Calculated properties

| compound | system | functional | remark | ⁶⁷Zn quadrupole coupling constant (C_Q) [MHz] | quadrupolar asymmetry |
|---|---|---|---|---|---|
| a-InGaZnO4 (low density, 5.53 g/cc) | Zn atom (bonded to 4 O; 3.64 Å from the defect) at an O vacancy (charge 0; the missing O was bonded to 3 In; nearest metals In at 1.8 Å, In at 2.3 Å, In at 2.3 Å, Ga at 3.6 Å and Zn at 3.6 Å) | r²SCAN | such values missed their lab check; a learned potential made the glass; the sign means little, as η is near 1 | -33.3 | 0.98 |
| amorphous indium gallium zinc oxide with an atomic ratio of In:Ga:Zn = 2:1:2 | Zn atom (neighbours O at 1.97, 1.99 and 2.05 Å; H at 1.63 Å; nearest metal Zn at 2.85 Å; 1.63 Å from the defect) at an O vacancy holding two H (charge 0; as two H on metals; the missing O was bonded to 1 In, 1 Ga and 2 Zn; nearest metals Zn at 2.0 Å, Zn at 2.0 Å, Ga at 2.5 Å, In at 2.8 Å and Zn at 3.1 Å) | LAK on r2SCAN geometries | such values missed their lab check; a learned potential made the glass; includes a lasting rearrangement of the glass | 27.3 | 0.29 |